Simulation summary

* Rb2P2S6 (Immm, orthorhombic): derived from r²SCAN and from the RPA on formation and cohesion (on r²SCAN's orbitals) RPA formation energy minus that of the density functional 0.007 eV/atom
* ErIrIn (P-62m, hexagonal), (11-20) surface plane: DFT-r2SCAN surface formation energy 1.39 J m-2
* L12 Fe3Ni, (100) surface plane: DFT-r2SCAN surface formation energy 2.42 J m-2
* LiSrAsO4 (P6_1, hexagonal): DFT-r2SCAN net magnetization 0.00 Bohr magnetons per atom
* Ag5Te4 (I4/m, tetragonal): r²SCAN+rVV10 net magnetization 0.00 Bohr magnetons per atom
* KLi2Cu3As2 (R-3m, rhombohedral): DFT-r2SCAN K0 26 GPa
* Pt3Si (Pnma, orthorhombic), (021) surface plane: DFT-r2SCAN vacuum work function 5.30 eV
* Cu6Al5 (Cm, monoclinic), (401) surface plane: DFT-r2SCAN surface formation energy 1.04 J m-2
* Bi2GeO5 (Cmc21): DFT-HSE06 theoretical minimum direct band gap 3.91 eV [experimental value: Bi2GeO5 (orthorhombic, Cmc21): optical gap = 3.35 eV (powder, nanostructure, from absorption edge near 370 nm, nanosheet microflowers, UV-vis diffuse reflectance)]
* CaAl2O4 (monocalcium aluminate) (P6_3, hexagonal): DFT-r2SCAN theoretical Eg 4.97 eV
* K2Ga3 (I4/mmm): DFT-HSE06 theoretical minimum direct band gap 0.85 eV, theoretical energy gap including spin-orbit interaction 0.71 eV
* β-arsenic telluride: vdW-DF-cx net magnetization 0.00 Bohr magnetons per atom
* W2TeSe3 (P3m1, trigonal): r²SCAN+rVV10 net magnetization 0.00 Bohr magnetons per atom
* Ag3PSe4 (Pmn2_1, orthorhombic): the Wannier-Mott model (on r²SCAN's masses and permittivity) (remark: by the Wannier-Mott model) theoretical electron–hole binding energy counted in the optical gap E_opt 0.03 eV
* SnVO4 (P-1, triclinic), bands: r2scan, kelvin: 600: r²SCAN+DMFT on the frontier bands at 600 K, paramagnetic Eg (paramagnetic, frontier-band DMFT) 1.79 eV, frontier-band DMFT long-time local moment 1 μ_B
* BaCaCoN2 (C2/m, monoclinic): DFT-r2SCAN net magnetization 0.00 Bohr magnetons per atom